Within LDA, YCu (space group Pm-3m) is found to have a near-Fermi-level density of states (DOS, window half-width ≈ 0.2 eV) of 0.578 states/eV per atom and an average Fermi velocity of 5.896 10⁵ m/s.

Within PBE+D3(BJ), rhombohedral cadmium iodide (space group R3m, rhombohedral) is found to have a heat of formation of -0.86 eV atom⁻¹. Measurements on CdI2 (phase not stated) find a formation enthalpy of -48 kcal/mol (298 K).

Within PBEsol, tetragonal Al12MoCrTi2 (space group P4/mmm, tetragonal) (+2.25% uniaxial strain along [100]) is found to have a cell parameter along the c axis of 16.68 angstrom, a crystallographic density Dx of 3.887 g/cc, an average distance from each atom to its closest neighbor of 2.696 angstrom, a shortest Mo nearest-neighbour distance of 2.696 angstrom, a maximum distance from Mo to its first-shell neighbors of 2.872 angstrom and an avg. transverse strain εT of -0.622 %.

Sn3S5Se (space group P3m1) (+3% uniaxial strain along [0001], other dimensions held) was studied in HSE06@PBE, where its theoretical bandgap equals 1.43 eV.

NaCl-type silver chloride was studied in GW (G0W0@PBE), where its theoretical bandgap equals 2.27 eV. In experiments on it, the band gap is 3.2 eV (rock-salt, 300 K, indirect).

tetragonal Cu2AuTi (space group P4/mmm, tetragonal) (-3% biaxial strain in the (001) plane) was studied in PBEsol, where its near-Fermi-level density of states (DOS, window half-width ≈ 0.2 eV) equals 0.752 states/eV per atom, its spin polarization near the Fermi level equals 20.41 %, its highest spin moment of any atom equals 0.387 μ_B, its energy relative to the unstrained structure equals 9.688 meV/atom and its average in-plane stress (tensile positive) equals -3.047 GPa.

monoclinic Ni5Pt2IrSi8 (space group Pm, monoclinic) (-2.4% biaxial strain in the (001) plane) was studied in PET-MAD-S 1.6 (machine-learned potential), where its atomic volume equals 12.6 Å3/atom.

tetragonal Ru2PbSrO6 (space group I-42m, tetragonal) (-1% biaxial strain in the (110) plane) was studied in WC, where its near-Fermi-level density of states (DOS, window half-width ≈ 0.2 eV) equals 0.614 states/eV per atom, its spin polarization near the Fermi level equals -23.33 % and its highest spin moment of any atom equals 0.887 μ_B.